Task: estimate the hybrid DFT (HSE06) result for Cd5HgLi12S12 in No. 111.
Answer: calculated band gap 2.6 eV

Experiment gives PbSeO3 (P21/m) a band gap of 3.17 eV.
Task: estimate the r2SCAN+rVV10 result for lead selenite in No. 11.
Answer: calculated band gap 3.5 eV

Task: estimate the DFT (r2SCAN) result for CaCoP in No. 62.
Answer: calculated band gap 0.0 eV

Task: estimate the hybrid DFT (HSE06) result for F32Ge8Hf2MoTa in No. 2.
Answer: calculated band gap 3.6 eV

In the lab, AgInS2 (I-42d) shows a band gap of 1.9 eV (chalcopyrite, 298 K, low-temperature form).
Q: What does hybrid DFT (HSE06) give for chalcopyrite AgInS2 in I-42d?
A: The calculated band gap is 1.5 eV.

Task: estimate the r2SCAN+D4 result for BiS2SeTa in No. 28.
Answer: calculated band gap 0.0 eV

Task: estimate the DFT (r2SCAN) result for GaNaO6SrTe in No. 82.
Answer: calculated band gap 1.6 eV

Task: estimate the DFT (r2SCAN) result for AlNbNi6 in No. 221.
Answer: calculated band gap 0.0 eV

Q: What does hybrid DFT (HSE06) give for CsCu3Ge4S12Si3 in No. 218?
A: The calculated band gap is 3.1 eV.

Q: What does r2SCAN+rVV10 give for Rb4NaVWO4F8 in Cm?
A: The calculated band gap is 3.6 eV.

Q: What does DD-RSH-CAM with spin-orbit coupling give for LiBiS2 in C2/c?
A: The calculated band gap is 1.0 eV.

Q: What does hybrid DFT (HSE06) give for P9Sb in No. 11?
A: The calculated band gap is 1.6 eV.